| Compound | Symmetry | Case | Functional | Remark | Result |
|---|---|---|---|---|---|
| a-SiO2 with F at an areal density of 4.1 × 10¹⁴ cm⁻² | - | etch step (*O)SiF3 + HF(g) + HF(g) → *OH + HF(g) + SiF4(g) (HF breaking the last Si-O back bond, with a second HF as the proton's relay; once the site has reacted with 2 HF), at the Si that starts bonded to F at 1.56, F at 1.57, F at 1.57 and O at 1.60 Å, whose 1.60 Å bond breaks, 1.45 nm² cell | rev-vdW-DF2//r²SCAN+rVV10 | not checked against measurements; one patch of a glass that a learned potential made; one site of one small amorphous model; the surface is metastable, as it has a lower form | co-adsorption energy of both molecules before reaction (negative if bound) -0.98 eV; reaction energy (from the separated reactants to the separated products) -0.10 eV; reaction energy (from the separated reactants to the adsorbed products, before desorption) -0.49 eV; desorption energy of both gaseous products 0.39 eV |
| SiC | F-43m | in biaxial tension in (110), equal strains in the plane, free along its normal | DFT (r2SCAN) | - | distance between the Si-C neighbours that the load stretches most (at 0% biaxial strain) 1.886 Å; distance between the Si-C neighbours that the load stretches most (at 0.8% biaxial strain) 1.899 Å; distance between the Si-C neighbours that the load stretches most (at 2% biaxial strain) 1.919 Å; distance between the Si-C neighbours that the load stretches most (at 4% biaxial strain) 1.955 Å; distance between the Si-C neighbours that the load stretches most (at 6% biaxial strain) 1.992 Å; distance between the Si-C neighbours that the load stretches most (at 8% biaxial strain) 2.033 Å |
| hydroxylated m-HfO2(-111) with 2.3 terminal OH, 2.3 bridging OH and 2.3 H2O per nm² | - | surface O atom (bonded to O and 3 Hf; 2.5 Å below the adsorbate-free surface's top heavy atom; one of 2 alike) beside reacted XeF2 (split into Xe (with no bond to the surface) and 2 × F (on Hf)), coverage 0.76 per nm² | r²SCAN on r²SCAN+rVV10 geometries | other products may be lower; less sure, as electrons probably drifted into a level that the hole pulls down | Bader charge of O (with the core hole, counting its charge) -0.42 e |
| reaction Ru(cymene)(tmm)* → Ru(cyclo[C(C(CH3)2)CHCHC(CH3)CHCH])(tmm)* + H* on Ru(0001) precovered with 7.5 NH per nm² | - | 1.59 nm² cell, cymene: p-cymene, tmm: trimethylenemethane | harmonic transition-state theory on r²SCAN+rVV10//rev-vdW-DF2 | the same calculation in rev-vdW-DF2 missed its lab check on clean surfaces' barriers; the layer has a lower arrangement that the search missed; may be too fast, as any rise to the separated fragments isn't counted | log10 of the forward rate constant in s⁻¹ (200 °C) 6.6; log10 of the forward rate constant in s⁻¹ (300 °C) 7.5; log10 of the forward rate constant in s⁻¹ (400 °C) 8.2 |
| single cobalt adatom on Mo(110) whose surface layer is a quarter Ga | - | - | transition-state theory on RPBE with r²SCAN+rVV10's prefactor | not checked against measurements; the added element's arrangement is assumed; the prefactor is assumed, and may be tenfold off | rate per path of exchange with a surface atom (25 °C) 0.48 s⁻¹; rate per path of exchange with a surface atom (100 °C) 160 s⁻¹; rate per path of exchange with a surface atom (250 °C) 120000 s⁻¹; rate per path of exchange with a surface atom (400 °C) 4.8e+06 s⁻¹ |
| HfB2 | P6/mmm | point defect Ni_Hf | DFT (r2SCAN) | not checked against measurements; may not be converged with the cell's size | solution energy (against bulk Ni and bulk Hf) 4.40 eV |
| IrAl | Pm-3m | F randomly substituted for Ir, 6.1 per 100 lattice sites, or 12% of the Ir sites | DFT (PBEsol) | many defects may have changed form on relaxing; not fully relaxed | density of states at the Fermi level 0.18 states/(eV atom) |
| amorphous indium zinc oxide with an atomic In:Zn ratio of 1:2 | - | O atom (bonded to 4 Zn; 3.15 Å from the defect) at an O vacancy (charge +2; the missing O was bonded to 5 Zn; nearest metals Zn at 2.0 Å, Zn at 2.1 Å, Zn at 2.1 Å, Zn at 2.5 Å and Zn at 2.5 Å) | DFT (r2SCAN) | not checked against measurements; a learned potential made the glass; includes a lasting rearrangement of the glass; without the cell's charged background, about 0.2 eV higher per unit of positive charge; with the core hole its sign may differ | initial-state O 1s binding-energy shift (relative to its element's mean in the defect-free film) -0.20 eV; initial-state O 1s binding-energy shift (relative to the same atom without the defect) -0.04 eV |
| bare bixbyite Sc2O3(111) | - | ligand transfer O* + SO2Cl2 → O-SO2Cl* + Cl*, which hands Cl to a top Sc atom (originally bonded to 5 O), 1.67 nm² cell | transition-state theory on RPBE//r²SCAN+rVV10 | not checked against measurements; the ligand ends on another atom | log10 of the rate of crossing the barrier in s⁻¹ (from the gas at 1 Torr, per free site, 150 °C) -12.9; log10 of the rate of crossing the barrier in s⁻¹ (from the gas at 1 Torr, per free site, 250 °C) -10.4; log10 of the rate of crossing the barrier in s⁻¹ (from the gas at 1 Torr, per free site, 350 °C) -8.7 |
| clean Ir(111) | - | ordered monolayer of the thiol C10H5F17S (R-SH → RS* + ½ H2, R = 1H,1H,2H,2H-perfluorodecyl), 2.24 molecules per nm², 1 per cell | rev-vdW-DF2 | not checked against measurements | work function of the uncoated surface 5.79 eV |
| anatase-phase TiO2 (space group I41/amd) with 1.56% of the Ti atoms replaced by Si (4.6×10²⁰ cm⁻³) | - | periodic array of neutral dopants, at the undoped r2SCAN lattice, no spin-orbit coupling | DFT (r2SCAN) | not checked against measurements | shift of the valence band edge on doping (aligned at the host's cores) 0.013 eV; spectral weight kept by the valence band edge 98 %; share of the valence band edge on Si 0.0 %; shift of the conduction band edge on doping (aligned at the host's cores) 0.021 eV; spectral weight kept by the conduction band edge 98 %; share of the conduction band edge on Si 0.0 % |
| amorphous In-Ga-Zn oxide (In:Ga:Zn = 2:1:3) | - | In atom (bonded to 6 O at 2.08 to 2.35 Å), defect-free, quenched sample 4 | DFT (r2SCAN) | such values missed their lab check, which had only other elements; a learned potential made the glass | quadrupole coupling C_Q of ¹¹⁵In 278 MHz; field-gradient asymmetry η 0.32 |